First-principles data

According to Boltzmann equation in PET-MAD, on a structure that the potential relaxed and DFT didn't, AuAlSi2As4 [I-4, #82] (temperature: 300) has a MFP below which phonons contribute 50% of κ_lat at 300 K (ML potential, BTE) of 18.0 nm, an a-axis lattice thermal conductivity at 300 K (BTE, machine-learned potential) of 3.69 W/(m·K), a lattice thermal conductivity along the b axis at 300 K from the Boltzmann transport equation with a machine-learning potential of 3.69 W/(m·K) and a κ_L along c at 300 K (MLIP-BTE) of 2.80 W/(m·K).